Calculated properties

Calculations on the point defect S_{N} in cubic antiperovskite copper palladium nitride (substitution level 1/8) with HSE yield an energy of substitution of 0.58 eV.
With HSE, we obtain for the point defect In_{Si} (next to 4 Mo, 1 Si and 4 Ti) in Ti₂Mo₃Si₄ in #14 (substitution level 1/16) an energy of substitution of 2.23 eV.